Simulation summary

Calculations on the reaction Ru(tmm)(CO)3(g) → Ru(s) + 2 C2H2(g) + 3 CO(g) + H2(g) (tmm: trimethylenemethane) with RPBE//rev-vdW-DF2 (remark: this method missed its lab check, putting depositions too far uphill) yield a ΔE<sub>el</sub> for the reaction of 6.42 eV, a reaction Gibbs energy at 200 °C with all gaseous species at partial pressures of 1 bar of 2.35 eV, a reaction Gibbs energy at 300 °C with all gaseous species at partial pressures of 1 bar of 1.61 eV and a reaction Gibbs energy at 400 °C with all gaseous species at partial pressures of 1 bar of 0.87 eV.
With RPBE//rev-vdW-DF2, we obtain for the overall reaction MoCl<sub>5</sub>(g) + (5/6) B<sub>2</sub>H<sub>6</sub>(g) → Mo(s) + (5/3) BCl<sub>3</sub>(g) + (5/2) H<sub>2</sub>(g) (remark: this method missed its lab check, putting depositions too far uphill) a ΔE<sub>el</sub> for the reaction of -1.46 eV, a reaction Gibbs energy at 200 °C with all gaseous species at partial pressures of 1 bar of -2.99 eV, a reaction Gibbs energy at 300 °C with all gaseous species at partial pressures of 1 bar of -3.24 eV and a reaction Gibbs energy at 400 °C with all gaseous species at partial pressures of 1 bar of -3.50 eV.
Calculations on the reaction 33/5 Al3Sc(s) + ScCp3(g) → 99/20 Al4C3(s) + 1/20 Sc2C3(s) + 15/2 ScH2(s) with r2SCAN+rVV10//rev-vdW-DF2 (remark: this method missed its lab check, putting depositions too far uphill) yield a ΔE<sub>el</sub> for the reaction of -11.68 eV, a reaction Gibbs energy at 200 °C with all gaseous species at partial pressures of 1 bar of -11.23 eV, a reaction Gibbs energy at 300 °C with all gaseous species at partial pressures of 1 bar of -10.77 eV and a reaction Gibbs energy at 400 °C with all gaseous species at partial pressures of 1 bar of -10.33 eV.
Calculations on the reaction 3 Rh(acac)3(g) + 4 SiH4(g) → Rh3Si4(s) + 9 CH3CCH(g) + 63/8 CH2CO(g) + 9/4 CO2(g) + 8 H2(g) + 45/8 H2O(g) (acac: acetylacetonate) with rev-vdW-DF2 (remark: this method missed its lab check, putting depositions too far uphill) yield a ΔE<sub>el</sub> for the reaction of 22.58 eV, a reaction Gibbs energy at 200 °C with all gaseous species at partial pressures of 1 bar of 0.66 eV, a reaction Gibbs energy at 300 °C with all gaseous species at partial pressures of 1 bar of -3.41 eV and a reaction Gibbs energy at 400 °C with all gaseous species at partial pressures of 1 bar of -7.47 eV.
With optB88-vdW//rev-vdW-DF2, we obtain for the reaction Ti(N(CH3)2)2Cl2(g) + 5/4 Al(CH3)3(g) → TiAl(s) + 1/4 Al(CH3)Cl2(g) + 2 CH3NCH2(g) + 3/2 CH3Cl(g) + 2 CH4(g) (remark: this method missed its lab check, putting depositions too far uphill) a ΔE<sub>el</sub> for the reaction of 4.04 eV, a reaction Gibbs energy at 200 °C with all gaseous species at partial pressures of 1 bar of 1.97 eV, a reaction Gibbs energy at 300 °C with all gaseous species at partial pressures of 1 bar of 1.57 eV and a reaction Gibbs energy at 400 °C with all gaseous species at partial pressures of 1 bar of 1.19 eV.
Calculations on the reaction 3 Ir(acac)(CO)2(g) + 5/2 Si2H6(g) → Ir3Si5(s) + 3 CH3C(O)CHCCH2(g) + 3/2 CO2(g) + 9/2 CO(g) + 15/2 H2(g) + 3/2 H2O(g) (acac: acetylacetonate) with rev-vdW-DF2 (remark: this method missed its lab check, putting depositions too far uphill) yield a ΔE<sub>el</sub> for the reaction of 1.88 eV, a reaction Gibbs energy at 200 °C with all gaseous species at partial pressures of 1 bar of -6.83 eV, a reaction Gibbs energy at 300 °C with all gaseous species at partial pressures of 1 bar of -8.45 eV and a reaction Gibbs energy at 400 °C with all gaseous species at partial pressures of 1 bar of -10.08 eV.
With RPBE//rev-vdW-DF2, we obtain for the reaction NbH3Cp2(g) + 2 SiH3CH3(g) → NbSi2(s) + 2 CpH(g) + 5/2 H2(g) + 2 CH4(g) (remark: this method missed its lab check, putting depositions too far uphill) a ΔE<sub>el</sub> for the reaction of -1.47 eV, a reaction Gibbs energy at 200 °C with all gaseous species at partial pressures of 1 bar of -3.39 eV, a reaction Gibbs energy at 300 °C with all gaseous species at partial pressures of 1 bar of -3.81 eV and a reaction Gibbs energy at 400 °C with all gaseous species at partial pressures of 1 bar of -4.22 eV.
With RPBE//rev-vdW-DF2, we obtain for the reaction 3/2 TiSi(s) + SiH3Cl(g) → 5/4 TiSi2(s) + 1/4 TiCl4(g) + 3/2 H2(g) (remark: this method missed its lab check, putting depositions too far uphill) a ΔE<sub>el</sub> for the reaction of -0.21 eV, a reaction Gibbs energy at 200 °C with all gaseous species at partial pressures of 1 bar of -0.59 eV, a reaction Gibbs energy at 300 °C with all gaseous species at partial pressures of 1 bar of -0.66 eV and a reaction Gibbs energy at 400 °C with all gaseous species at partial pressures of 1 bar of -0.74 eV.
With r2SCAN+rVV10//rev-vdW-DF2, we obtain for the reaction Co(Me-amd)2(g) + Al(N(CH3)2)3(g) → CoAl(s) + 3 CH3NCH2(g) + 2 CH3CN(g) + C2H4(g) + 2 HCN(g) + 9/2 H2(g) (Me-amd: N,N'-dimethylacetamidinate) (remark: this method missed its lab check, putting depositions too far uphill) a ΔE<sub>el</sub> for the reaction of 9.29 eV, a reaction Gibbs energy at 200 °C with all gaseous species at partial pressures of 1 bar of 0.68 eV, a reaction Gibbs energy at 300 °C with all gaseous species at partial pressures of 1 bar of -0.80 eV and a reaction Gibbs energy at 400 °C with all gaseous species at partial pressures of 1 bar of -2.28 eV.
With r2SCAN+rVV10//rev-vdW-DF2, we obtain for the reaction Co(acac)2(g) + 11 H2(g) → Co(s) + 2 CH3CHCH2(g) + 4 CH4(g) + 4 H2O(g) (acac: acetylacetonate) (remark: this method missed its lab check, putting depositions too far uphill) a ΔE<sub>el</sub> for the reaction of -6.04 eV, a reaction Gibbs energy at 200 °C with all gaseous species at partial pressures of 1 bar of -4.33 eV, a reaction Gibbs energy at 300 °C with all gaseous species at partial pressures of 1 bar of -4.30 eV and a reaction Gibbs energy at 400 °C with all gaseous species at partial pressures of 1 bar of -4.24 eV.
Calculations on the reaction Ni(tmeda)Cl2(g) + H2(g) → Ni(s) + tmeda(g) + 2 HCl(g) (tmeda: tetramethylethylenediamine) with r2SCAN+rVV10//rev-vdW-DF2 (remark: this method missed its lab check, putting depositions too far uphill) yield a ΔE<sub>el</sub> for the reaction of 1.41 eV, a reaction Gibbs energy at 200 °C with all gaseous species at partial pressures of 1 bar of 0.42 eV, a reaction Gibbs energy at 300 °C with all gaseous species at partial pressures of 1 bar of 0.23 eV and a reaction Gibbs energy at 400 °C with all gaseous species at partial pressures of 1 bar of 0.05 eV.
With r2SCAN+rVV10//rev-vdW-DF2, we obtain for the reaction 2 [Al(N(CH3)2)3]2(g) + TiCl4(g) → TiAl2(s) + 2 Al(N(CH3)2)Cl2(g) + 10 CH3NCH2(g) + 5 H2(g) (remark: this method missed its lab check, putting depositions too far uphill) a ΔE<sub>el</sub> for the reaction of 19.09 eV, a reaction Gibbs energy at 200 °C with all gaseous species at partial pressures of 1 bar of 6.59 eV, a reaction Gibbs energy at 300 °C with all gaseous species at partial pressures of 1 bar of 4.38 eV and a reaction Gibbs energy at 400 °C with all gaseous species at partial pressures of 1 bar of 2.16 eV.